gas-phase protonolysis TS for TaF5 + H2O2 → Ta(OOH)F4 + HF, singlet-state reaction by ωB97X-D3(BJ) → breaking Ta–F bond length 2.21 Å, bond order (Mayer) of the Ta–F bond undergoing cleavage 0.41, breaking H–O bond length 1.36 Å, bond order (Mayer) of the H–O bond undergoing cleavage 0.31, forming Ta–O bond length 2.08 Å, forming-bond Ta-O Mayer BO 0.74
vapor-phase conversion of TaF5 and AlCl3 into TaClF4 and AlCl2F by exchange of ligands by ωB97X-D3(BJ) → first reactant's reacting Ta–F bond length 1.85 Å, Mayer bond order (MBO) of the reactive Ta–F bond in the first reactant 1.07, Hirshfeld stockholder charge of the first reactant's tantalum atom 1.04 e, reacting Al-Cl bond distance in reactant 2 2.07 Å, Mayer's bond order for the reacting aluminum-chlorine bond in the second-listed reactant 1.27, Hirshfeld (stockholder) charge of aluminum in the second reactant 0.54 e